Simulation summary

We ran r2SCAN on VCa₁₆Si₇O₃₂ [P1] (remark: the magnetic order is undecided) and found that its net spin moment is 0.02 μB/atom.
When stannite ZnCu₂GeS₄ is calculated with the study of doping limits (r2SCAN+rVV10, against HSE06's band edges), the n-type dopability limit below the conduction-band minimum (CBM) is 0.84 eV, the lowest Fermi level attainable by p-type doping, referenced to the VBM is 0.18 eV and the doping limit (lesser of n-type and p-type) is 0.18 eV.